Simulation summary

Hf3Zr6Ti3Fe2Se4 [P31m, #157], P = 6 GPa by HSE12+SOC → computed band gap 0.00 eV
BaAuSeF [P4/nmm, #129] by LDA (remark: without LO-TO splitting) → top optical phonon 278 cm-1
TiRuSi [Pnma, #62], uniaxially strained by -2% along [010] by r²SCAN (remark: doubtful: the average over energy may be far from the value at the Fermi level itself, and can even change the other way) → density of states within about 0.4 eV of the Fermi level 0.491 states/eV per atom
NbRu2Zn [Fm-3m, #225] by r²SCAN-L → density of states within about 0.2 eV of the Fermi level 0.879 states/eV per atom, mean Fermi velocity 3.516 10⁵ m/s